r²SCAN+rVV10 run on (111) slab in vacuum with 5 cation layers cleaved from bulk cubic ZrO₂ (space group P4̄3m), at -3% biaxial strain, bare, held to its symmetry (remark: not checked against measurements; keeps its phase only while its symmetry is held) finished: surface energy (mean of both faces, relative to the equally strained crystal) = 1.14 J/m2, relative energy (unstrained monoclinic P21/c bulk taken as zero) = 441.8 meV per cation, E − E_min (E_min: lowest energy found for this film) = 5 meV per cation, vacuum level difference between the polar faces (positive minus negative) = -0.49 eV
HSE06 on r²SCAN+rVV10 geometries run on unsupported (100) nanosheet comprising 2 cationic layers of antipolar Pbca-HfO₂, clean slab, indexed to a 10.0 × 5.2 × 5.0 Å bulk cell (remark: not checked against measurements) finished: surface energy (mean of both faces) = 1.78 J/m2, energy above the bulk monoclinic (P21/c) polymorph = 1517.2 meV per cation, parent-crystal ΔE vs. bulk monoclinic (P21/c) = 57.8 meV per cation, absolute difference in E_vac between the top and bottom surfaces = 0.00 eV
one-shot HSE06 on r²SCAN+rVV10 orbitals and geometries run on 4-cation-layer unsupported (101) slab of anatase TiO₂ (space group I41/amd), (2×1) surface cell of 39 Å², 5 H₂O adsorbed per side (remark: the same calculation in r2SCAN+rVV10 missed its lab check) finished: surface energy (mean of both faces, relative to the crystal and free H2O at 0 K) = -0.72 J/m2, adsorption energy per H₂O relative to the bare film (negative if favorable) = -0.624 eV
r²SCAN+rVV10 run on isolated slab with 10 metal-atom layers built from bulk P21/c Hf₀.₅Zr₀.₅O₂ in the (011) orientation, alternately stacked hafnium and zirconium planes, uncoated (remark: not checked against measurements) finished: surface energy (mean of both faces) = 1.89 J/m2, energy above the bulk monoclinic (P21/c) polymorph = 443.4 meV per cation, absolute difference in E_vac between the top and bottom surfaces = 0.02 eV
RPBE//rev-vdW-DF2 run on HfSi (hafnium monosilicide) (Pnma), (1 1 1) surface plane, outer planes as cut: Si/Hf/Hf/Si at depths of 0.0/0.3/0.6/0.9 Å, axes: 6.9 × 3.8 × 5.2 Å (remark: not checked against measurements) finished: surface energy = 1.96 J/m2